Calculated properties

crystal & system & method & remark & C_Q(⁷¹Ga) [MHz] \\
\hline
underdense amorphous InGaZnO$_{4}$ of density 5.53 g/cm³ & Ga atom (bonded to 4 O at 1.80 to 1.90 Å) (the lower in coupling of 2 such), defect-free, quenched sample 1 & HSE06 on r²SCAN geometries & such values missed their lab check; a learned potential made the glass & -23.8 \\
non-crystalline Ga$_{2}$O$_{3}$ & Ga atom (bonded to 4 O; 2.84 Å from the defect) at an O vacancy holding one H (charge -1; as H on metal; the missing O was bonded to 3 Ga; nearest metals Ga at 1.1 Å, Ga at 1.6 Å, Ga at 2.5 Å, Ga at 3.1 Å and Ga at 3.4 Å) & LAK on r²SCAN geometries & such values missed their lab check; a learned potential made the glass; metals trap two of the electrons, and in HSE06 such forms are almost never as stable as charge +1 & -19.7 \\
amorphous ternary oxide containing indium and gallium in a mole ratio of 1 to 1 & Ga atom (bonded to 5 O; 3.97 Å from the defect) at an O vacancy (charge 0; the missing O was bonded to 1 In and 2 Ga; nearest metals Ga at 1.7 Å, Ga at 1.7 Å, In at 2.5 Å, In at 2.9 Å and Ga at 3.2 Å) & HSE06 on r²SCAN geometries & such values missed their lab check; a learned potential made the glass & -23.1 \\
amorphous mixed oxide of indium, gallium and zinc in the atomic proportions 3:1:2 & Ga atom (bonded to 4 O at 1.82 to 1.87 Å) (the higher in coupling of 2 such), defect-free, quenched sample 1 & HSE06 on r²SCAN geometries & such values missed their lab check; a learned potential made the glass & 16.3 \\